First-principles data

compound & space group & theory & mean Bader basin volume (Fr) [Å³] & mean Bader basin volume (Sr) [Å³] & mean Bader basin volume (Ta) [Å³] & mean Bader basin volume (O) [Å³] \\
\hline
FrSr2Ta3O10 & P4/mmm & r²SCAN & 37.5 & 15.8 & 9.3 & 14.5 \\